When a W atom occupying an Al lattice site in AlInP2 (P-4m2, tetragonal) is calculated with HSE06, the shortest W–P separation, defect charge -1 is 2.35 angstrom and the tungsten displacement from the lattice site in the -1 charge state is 0.02 angstrom.